Simulation summary

Within r2SCAN+rVV10 with dielectric-dependent hybrid r2SCAN band edges, PbS(111) (Fm-3m)/CdS(0001)A (P63mc) (remark: this method missed its lab check) is found to have an E_v(film) - E_v(substrate) of 1.95 eV and an E_c(film) - E_c(substrate) of -0.25 eV.
Within r2SCAN+rVV10 with HSE06 band edges, LaVO4(001) (P21/c)/ZrSe2(0001) (P-3m1) is found to have an E_v(film) - E_v(substrate) of -2.49 eV and an E_c(film) - E_c(substrate) of 1.78 eV.
CaGa2As2(10-14) (R-3m)/AgCl(100) (Fm-3m) was studied in r2SCAN+rVV10 with HSE06 band edges, where its E_v(film) - E_v(substrate) equals 2.72 eV and its E_c(film) - E_c(substrate) equals 0.76 eV.
R3m BaTiO3(11-20) on Pca21 HfO2(110) was studied in r2SCAN+rVV10 with HSE06 band edges, where its E_v(film) - E_v(substrate) equals 0.58 eV and its E_c(film) - E_c(substrate) equals -1.80 eV.
Ge(111) (Fd-3m)/CaSb2O6(10-11) (P-31m) was studied in r2SCAN+rVV10 with HSE06 band edges, where its E_v(film) - E_v(substrate) equals 4.01 eV and its E_c(film) - E_c(substrate) equals -0.12 eV.
Within r2SCAN+rVV10 with HSE06 band edges, HgF2(111) (Fm-3m)/La2O3(0001) (P-3m1) is found to have an E_v(film) - E_v(substrate) of -1.81 eV and an E_c(film) - E_c(substrate) of -4.60 eV.
CuBr(110) (F-43m)/ZnSnP2(110) (I-42d) was studied in r2SCAN+rVV10 with HSE06 band edges (remark: not checked against measurements), where its E_v(film) - E_v(substrate) equals -0.22 eV and its E_c(film) - E_c(substrate) equals 0.25 eV.
Within r2SCAN+rVV10 with HSE06 band edges, BaS(100) (Fm-3m)/InP(110) (F-43m) is found to have an E_v(film) - E_v(substrate) of -0.88 eV and an E_c(film) - E_c(substrate) of 0.80 eV.
Within r2SCAN+rVV10 with HSE06 band edges, LaSb5O12(10-14) (R-3m)/Lu2Ti2O7(110) (Fd-3m) is found to have an E_v(film) - E_v(substrate) of -0.53 eV and an E_c(film) - E_c(substrate) of -0.10 eV.
Within r2SCAN+rVV10 with HSE06 band edges, Pr2O3(0001) (P-3m1)/ZnSe(111)A (F-43m) (remark: 4f levels left out) is found to have an E_v(film) - E_v(substrate) of -1.67 eV and an E_c(film) - E_c(substrate) of 1.18 eV.
Within r2SCAN+rVV10 with HSE06 band edges, MgGeP2(110) (I-42d)/Si3Ge(112) (P-4m2) [diamond structure (110)] (remark: not checked against measurements) is found to have an E_v(film) - E_v(substrate) of -0.99 eV and an E_c(film) - E_c(substrate) of 0.27 eV.
Si(100) (Fd-3m)/Bi2GeO5(100) (Cmc21) was studied in r2SCAN+rVV10 with HSE06 band edges, where its E_v(film) - E_v(substrate) equals 2.19 eV.
I-42d AgGaS2(101) on P213 ZrOS(100) was studied in r2SCAN+rVV10 with HSE06 band edges, where its E_v(film) - E_v(substrate) equals 0.53 eV and its E_c(film) - E_c(substrate) equals -0.68 eV.
Within r2SCAN+rVV10 with HSE06 band edges, Ca3WO6(001) (P21/c)/BaTe(100) (Fm-3m) is found to have an E_v(film) - E_v(substrate) of -2.16 eV and an E_c(film) - E_c(substrate) of 0.41 eV.
I-42d AgInS2(103) on I-42d CuGaSe2(103), fit 3 was studied in r2SCAN+rVV10 with dielectric-dependent hybrid r2SCAN band edges (remark: not checked against measurements), where its E_v(film) - E_v(substrate) equals -0.82 eV and its E_c(film) - E_c(substrate) equals -0.39 eV.
Within r2SCAN+rVV10 with HSE06 band edges, BaCu2O2(001) (I41/amd)/LaCuOSe(102) (P4/nmm) is found to have an E_v(film) - E_v(substrate) of -0.73 eV and an E_c(film) - E_c(substrate) of -0.77 eV.
ZnTe(110) (F-43m)/CuAlSe2(101) (I-42d) was studied in r2SCAN+rVV10 with HSE06 band edges, where its E_v(film) - E_v(substrate) equals 0.33 eV and its E_c(film) - E_c(substrate) equals 0.05 eV.
La2Si2O7(011) (P21/c)/LaTaO4(100) (P21/c) was studied in r2SCAN+rVV10 with HSE06 band edges, where its E_v(film) - E_v(substrate) equals -0.33 eV and its E_c(film) - E_c(substrate) equals 1.62 eV.
ZnSnP2(110) (I-42d)/Si(110) (Fd-3m) was studied in r2SCAN+rVV10 (remark: not checked against measurements), where its E_v(film) - E_v(substrate) equals -0.20 eV and its E_c(film) - E_c(substrate) equals 0.34 eV.
Within r2SCAN+rVV10 with HSE06 band edges, PbTiO3(100) (Pm-3m)/Cu2CdSnS4(001) (I-42m) is found to have an E_v(film) - E_v(substrate) of -0.59 eV and an E_c(film) - E_c(substrate) of 1.04 eV.
KMgF3(100) (Pm-3m)/MoS2(0001) (P63/mmc) was studied in r2SCAN+rVV10 with HSE06 band edges, where its E_v(film) - E_v(substrate) equals -3.36 eV and its E_c(film) - E_c(substrate) equals 4.99 eV.
Zr3GeO8(001) (I-42m)/BaGeF6(10-10) (R-3m) was studied in r2SCAN+rVV10 with HSE06 band edges, where its E_v(film) - E_v(substrate) equals 2.53 eV and its E_c(film) - E_c(substrate) equals -0.31 eV.
Within r2SCAN+rVV10 with HSE06 band edges, Ba3V2O8(01-12) (R-3m)/AlInN2(100) (Pmc21) [wurtzite (11-20)] is found to have an E_v(film) - E_v(substrate) of -2.28 eV and an E_c(film) - E_c(substrate) of 0.55 eV.
CuGaSe2(103) (I-42d)/AgGaS2(103) (I-42d), coincidence cell 2 was studied in r2SCAN+rVV10 with dielectric-dependent hybrid r2SCAN band edges (remark: not checked against measurements), where its E_v(film) - E_v(substrate) equals 1.04 eV and its E_c(film) - E_c(substrate) equals -0.30 eV.
MgO(100) (Fm-3m)/MnF2(110) (P42/mnm) was studied in r2SCAN+rVV10 with HSE06 band edges, where its E_v(film) - E_v(substrate) equals -0.38 eV and its E_c(film) - E_c(substrate) equals 1.50 eV.
Ga2AsP(112) (P-4m2) [zincblende (110)]/CdZnTe2(100) (P-4m2) [zincblende (110)] was studied in r2SCAN+rVV10 with HSE06 band edges, where its E_v(film) - E_v(substrate) equals 0.11 eV and its E_c(film) - E_c(substrate) equals 0.34 eV.
P-4m2 AlInP2(112) [zincblende (110)] on P42/mnm CoF2(100) was studied in r2SCAN+rVV10 with HSE06 band edges, where its E_v(film) - E_v(substrate) equals 2.43 eV and its E_c(film) - E_c(substrate) equals -0.35 eV.
ZnSnP2(110) (I-42d)/AgInS2(110) (I-42d) was studied in r2SCAN+rVV10 with HSE06 band edges (remark: not checked against measurements), where its E_v(film) - E_v(substrate) equals 0.52 eV and its E_c(film) - E_c(substrate) equals 0.78 eV.
CsF(100) (Fm-3m)/CaF2(110) (Fm-3m) was studied in r2SCAN+rVV10 with HSE06 band edges, where its E_v(film) - E_v(substrate) equals 0.76 eV and its E_c(film) - E_c(substrate) equals -1.39 eV.
Within r2SCAN+rVV10 with HSE06 band edges, Bi2Sn2O7(110) (Fd-3m)/PbS(110) (Fm-3m) is found to have an E_v(film) - E_v(substrate) of -3.08 eV.
Within r2SCAN+rVV10 with HSE06 band edges, CuInSe2(110) (I-42d)/AlInAs2(112) (P-4m2) [zincblende (110)], coincidence cell 2 (remark: not checked against measurements) is found to have an E_v(film) - E_v(substrate) of -0.08 eV and an E_c(film) - E_c(substrate) of -0.73 eV.
Within r2SCAN+rVV10 with HSE06 band edges, RuAl2(111) (Fddd)/HgCdTe2(100) (P-4m2) [zincblende (110)] is found to have an E_v(film) - E_v(substrate) of 0.99 eV and an E_c(film) - E_c(substrate) of 1.15 eV.